Calculated properties

| crystal | space group | case | theory | result |
|---|---|---|---|---|
| HgC₁₂F₂₃ | P1̄ | gap: HSE06, wavelength: 589, thickness: 500 | r2SCAN with independent particles and HSE06's gap | spread of the onset of absorption between polarisations 0.85 eV; absorption coefficient at 589 nm 0.00 per μm; limiting solar efficiency of a film 500 nm thick 0.0 %; electronic permittivity by independent particles 2.25; Abbe number 41.5 |
| Sr₃NaSiS₃ | Pban | gap: HSE06, wavelength: 589, thickness: 500 | r2SCAN with independent particles and HSE06's gap | spread of the onset of absorption between polarisations 0.47 eV; absorption coefficient at 589 nm 1.38 per μm; limiting solar efficiency of a film 500 nm thick 20.3 %; electronic permittivity by independent particles 5.41 |
| Mg3Al2Si3O12 | Ia-3d | gap: HSE06, wavelength: 589, thickness: 500 | r2SCAN with independent particles and HSE06's gap | spread of the onset of absorption between polarisations 0.00 eV; absorption coefficient at 589 nm 0.00 per μm; limiting solar efficiency of a film 500 nm thick 0.0 %; electronic permittivity by independent particles 2.81; Abbe number 83.7 |
| Fe2TiSi | Fm-3m | gap: G0W0, wavelength: 589, thickness: 500 | r2SCAN with independent particles and G0W0's gap | spread of the onset of absorption between polarisations 0.00 eV; absorption coefficient at 589 nm 33.20 per μm; limiting solar efficiency of a film 500 nm thick 27.7 %; electronic permittivity by independent particles 24.65 |
| rubidium vanadium selenide Rb₂VSe₃ | C2/m | gap: HSE06, wavelength: 589, thickness: 500 | r2SCAN+rVV10 with independent particles and HSE06's gap | spread of the onset of absorption between polarisations 0.45 eV; absorption coefficient at 589 nm 0.00 per μm; limiting solar efficiency of a film 500 nm thick 11.1 %; electronic permittivity by independent particles 4.53 |
| potassium tantalum niobium oxide K₂TaNbO₆ | P4mm | gap: HSE06, wavelength: 589, thickness: 500 | r2SCAN with independent particles and HSE06's gap | spread of the onset of absorption between polarisations 0.91 eV; absorption coefficient at 589 nm 0.00 per μm; limiting solar efficiency of a film 500 nm thick 0.1 %; electronic permittivity by independent particles 4.52; Abbe number 21.4 |
| Al₂Mg₂Ba₂Li₂GeSiN₈ | P4̄ | gap: HSE06, wavelength: 589, thickness: 500 | r2SCAN with independent particles and HSE06's gap | spread of the onset of absorption between polarisations 0.16 eV; absorption coefficient at 589 nm 0.00 per μm; limiting solar efficiency of a film 500 nm thick 0.3 %; electronic permittivity by independent particles 4.66; Abbe number 24.6 |
| MgUHf22O24N16 | Pm | gap: own, wavelength: 589, thickness: 500 | r2SCAN with independent particles and r2SCANh's gap | spread of the onset of absorption between polarisations 0.59 eV; absorption coefficient at 589 nm 0.00 per μm; limiting solar efficiency of a film 500 nm thick 4.0 %; electronic permittivity by independent particles 4.87 |
| lithium beryllium vanadium oxide LiBeVO₄ | I4̄ | gap: HSE06, wavelength: 589, thickness: 500 | r2SCAN+U with independent particles and HSE06's gap | spread of the onset of absorption between polarisations 0.00 eV; absorption coefficient at 589 nm 0.00 per μm; limiting solar efficiency of a film 500 nm thick 0.0 %; electronic permittivity by independent particles 3.62; Abbe number 27.5 |
| silver copper vanadium oxide Ag₅CuV₂O₈ | P1 | gap: HSE06, wavelength: 589, thickness: 500 | r2SCAN with independent particles and HSE06's gap | spread of the onset of absorption between polarisations 0.12 eV; absorption coefficient at 589 nm 0.00 per μm; limiting solar efficiency of a film 500 nm thick 13.0 %; electronic permittivity by independent particles 5.87 |
| lithium barium aluminum nitride LiBaAl₃N₄ | P4₂/m | gap: HSE06, wavelength: 589, thickness: 500 | r2SCAN with independent particles and HSE06's gap | spread of the onset of absorption between polarisations 0.40 eV; absorption coefficient at 589 nm 0.00 per μm; limiting solar efficiency of a film 500 nm thick 0.6 %; electronic permittivity by independent particles 4.66; Abbe number 26.6 |
| Ni19FeO20 | C2/c | gap: HSE06, wavelength: 589, thickness: 500 | r2SCAN+U with independent particles and HSE06's gap | spread of the onset of absorption between polarisations 0.04 eV; absorption coefficient at 589 nm 0.00 per μm; limiting solar efficiency of a film 500 nm thick 1.5 %; electronic permittivity by independent particles 5.02; Abbe number 18.7 |
| K4TiSiAs4 | I222 | gap: HSE06, wavelength: 589, thickness: 500 | r2SCAN with independent particles and HSE06's gap | spread of the onset of absorption between polarisations 0.62 eV; absorption coefficient at 589 nm 9.95 per μm; limiting solar efficiency of a film 500 nm thick 22.1 %; electronic permittivity by independent particles 6.27 |
| Rb2GdScO4 | P-31m | gap: HSE06, wavelength: 589, thickness: 500 | r2SCAN+rVV10 with independent particles and HSE06's gap | spread of the onset of absorption between polarisations 0.24 eV; absorption coefficient at 589 nm 0.00 per μm; limiting solar efficiency of a film 500 nm thick 0.0 %; electronic permittivity by independent particles 3.55; Abbe number 39.8 |
| B₂SeS | R3m | gap: HSE06, wavelength: 589, thickness: 500 | r2SCAN with independent particles and HSE06's gap | spread of the onset of absorption between polarisations 0.08 eV; absorption coefficient at 589 nm 0.00 per μm; limiting solar efficiency of a film 500 nm thick 0.0 %; electronic permittivity by independent particles 6.34; Abbe number 23.6 |
| CaSr₂Li₂Na₂Si₂N₆ | Cm | gap: HSE06, wavelength: 589, thickness: 500 | r2SCAN with independent particles and HSE06's gap | spread of the onset of absorption between polarisations 0.35 eV; absorption coefficient at 589 nm 0.00 per μm; limiting solar efficiency of a film 500 nm thick 1.0 %; electronic permittivity by independent particles 4.35; Abbe number 17.2 |
| TlGa₉O₁₀H₁₀F₂₀ | P1̄ | gap: G0W0, wavelength: 589, thickness: 500 | r2SCAN with independent particles and G0W0's gap | spread of the onset of absorption between polarisations 1.55 eV; absorption coefficient at 589 nm 0.00 per μm; limiting solar efficiency of a film 500 nm thick 0.0 %; electronic permittivity by independent particles 2.33; Abbe number 101.3 |
| yttrium tungsten molybdenum oxide Y₈WMo₇O₂₄ | P1 | gap: HSE06, wavelength: 589, thickness: 500 | r2SCAN+U with independent particles and HSE06's gap | spread of the onset of absorption between polarisations 0.18 eV; absorption coefficient at 589 nm 0.00 per μm; limiting solar efficiency of a film 500 nm thick 11.1 %; electronic permittivity by independent particles 5.27 |